Calculated properties

| Formula | Space group | System | Theory | Remark | Result |
|---|---|---|---|---|---|
| Si0.5Ge0.5(100)-(2×1), with one H on each dimer atom, after adsorbing 6.5 O per nm² | - | removal of one surface atom as GeH(g), 1.23 nm² cell | r2SCAN+rVV10 | not checked against measurements; a rebuilt layer, which a real surface needn't reach; an upper bound; one random arrangement of the alloy | removal energy of the most easily removed site found, with surface species providing any ligands 4.83 eV |
| single H adsorbate per surface cell on the (110) surface of CsCl-type ScAl | - | surface area per cell: 128 Å² | r2SCAN + Boltzmann transport | this method missed its lab check on pure metals; the bare face reconstructs in this cell | 1 − p, with p the Fuchs specularity parameter (0 for specular reflection) 0.137; (ρ_film − ρ0)·t/2 for a thick film with two identical surfaces, averaged over current directions 5.16 μΩ cm nm; excess resistivity × film thickness per surface, thick-film limit, for current flow along [001] 3.99 μΩ cm nm; excess resistivity × film thickness per surface, thick-film limit, for current flow along [1-10] 6.29 μΩ cm nm; diffuse scattering cross-section per defect, σ_diff 12.2 Å²; rise in ρd above the clean-surface value, normalised to one defect per nm² 4.60 μΩ cm nm |
| Be atom dissolved interstitially in amorphous W2N | - | starting positions at the largest voids, after relaxation, mean over sites | DFT-r2SCAN | not checked against measurements; a learned potential made the glass; the glass settled further at some sites | solution energy with bulk beryllium as the reference state -0.42 eV |
| amorphous SiO2 with 4.1 OH per nm² | - | benzoic acid adsorbed, 1.45 nm² cell, gas at 10 Pa | transition-state theory on ωB97M-V//r2SCAN+rVV10 | not checked against measurements; one patch of a glass that a learned potential made; the slab has a lower form | log₁₀ of the equilibrium fractional surface coverage of the undissociated molecule at 250 °C, reactions excluded -2.2 |
| the gas-phase reaction Bi(OiPr)3 + NH3 → Bi(NH2)(OiPr)2 + iPrOH | - | - | ωB97M(2)//PBE0-D3(BJ) | not checked against measurements; the barrier from the reactants' complex may be much higher | one-step barrier height in enthalpy at 298 K with respect to the free reactants 50.3 kJ mol⁻¹ |
| amorphous oxide of Ga and Zn in the atomic ratio 2:1 | - | Zn atom (neighbours O at 1.88, 1.90, 2.03 and 2.07 Å; nearest metal Zn at 2.86 Å; 2.54 Å from the defect) at an O vacancy (charge +1; the missing O was bonded to 2 Ga and 2 Zn; nearest metals Ga at 1.8 Å, Zn at 2.1 Å, Ga at 2.4 Å, Zn at 2.5 Å and Ga at 3.4 Å) | DFT-r2SCAN | a learned potential made the glass; this form is never the stable one in HSE06 | integrated s spin density within the atom's PAW sphere -0.002 electrons; p spin population ρp inside the atom's PAW sphere -0.001 electrons; net spin of d character in the atom's projector augmented-wave sphere 0.005 electrons |
| bare Co(0001) | - | reaction [C2H5O]* + Ru(EtCp)2 → EtCp* + [C2H5O]Ru(EtCp) (Ru(EtCp)2 = bis(ethylcyclopentadienyl)ruthenium) at a full inhibitor layer of ethanol (bound by EtOH → C2H5O* + ½ H2; 5.4 per nm²), less one molecule per cell,, 1.47 nm² cell | rev-vdW-DF2//r2SCAN+rVV10 | not checked against measurements; a lower path may exist; from a constrained structure, not a true saddle; the reference layer relaxed to a lower form | transition-state energy referenced to the reactants at infinite separation 3.49 eV; Ea from the adsorbed state 3.96 eV |
| gaseous V(NEtMe)2 | - | name: bis(ethylmethylamido)vanadium | ωB97M-V//ωB97X-D3(BJ) | - | V 3d character of the excess-electron orbital in the relaxed anion 73 %; V 4s character of the excess-electron orbital in the relaxed anion 10 %; N 2p character of the excess-electron orbital in the relaxed anion 5 %; excess-electron orbital weight outside the occupied free-atom shells (relaxed anion) 9 %; excess-electron orbital RMS radius (optimised anion) 1.6 Å |
| Al–Ir pair (neutral atoms, isolated) | - | best candidate found for the electronic ground state | scalar-relativistic r2SCAN | - | highest occupied one-electron energy level at an internuclear separation of 0.25 Å -3.95 eV; highest occupied one-electron energy level at an internuclear separation of 0.3 Å -3.00 eV; highest occupied one-electron energy level at an internuclear separation of 0.35 Å -4.08 eV; highest occupied one-electron energy level at an internuclear separation of 0.4 Å -3.44 eV; highest occupied one-electron energy level at an internuclear separation of 0.45 Å -4.85 eV; highest occupied one-electron energy level at an internuclear separation of 0.5 Å -5.00 eV |
| gas-phase dissociation CH2NHMe → CH3NHCH + H | - | parent molecule: methylaminomethyl radical | r2SCAN-D4//ωB97X-D3(BJ) | not checked against measurements | ΔE_diss(0 K) 3.20 eV |
| W | Im-3m | manganese substitutional (MnW) | DFT-PBEsol | it's magnetic in only some functionals | local magnetic moment of the Mn defect atom, positive when parallel to the cell's total moment 2.05 μB |
| gas-phase ion-pair formation e⁻ + Sc(MeCp)2 → Sc(MeCp)⁺ + MeCp⁻ + e⁻ | - | - | ωB97M-V//ωB97X-D3(BJ) | not checked against measurements | 0 K thermochemical limit for the reaction 8.15 eV |